Calculated properties

[DD-PBE0] N occupying the oxygen site in underdense a-InGaZnO4 (ρ = 5.24 g cm⁻³) (remark: a learned potential made the glass; not checked against measurements, and a related check on crystals missed; a single hole may be bound too weakly): standard deviation over sites of the effective correlation energy U = 0.60 eV